With r2SCAN+rVV10, we obtain for the etch step (*Ge)3GeCl + HF(g) → (*Ge)3GeF + HCl(g) (HF replacing Cl) on Ge(111), with one Cl on each top Ge atom (1.25 nm² cell) a Ge-F distance at the transition state (a bond that the reaction forms) of 2.00 Å, a Cl-H distance at the transition state (a bond that the reaction forms) of 1.45 Å, a scissile F–H bond length in the transition structure of 1.25 Å, a scissile Ge–Cl bond length in the transition structure of 2.68 Å and a lower bound on the magnitude of the TS imaginary frequency of 422 1/cm.
Calculations on the etch step (*Ge)2GeF2 + HF(g) → (*Ge)GeF3 + *GeH (HF breaking the Ge-Ge back bond; once the site has reacted with 1 HF) on Si₀.₅Ge₀.₅(100)-(2×1) with its dimer atoms each bearing one H (lateral cell area of 1.22 nm²) with r2SCAN+rVV10 (remark: one random arrangement of the alloy) yield an interatomic Ge-F distance in the activated complex (bond made by the reaction) of 1.95 Å, an interatomic Ge-H distance in the activated complex (bond made by the reaction) of 1.83 Å, a r(F-H) at the TS, bond broken of 1.15 Å, a r‡(Ge-Ge), bond cleaved in the reaction of 3.11 Å and a minimum possible magnitude of the TS imaginary frequency of 728 1/cm.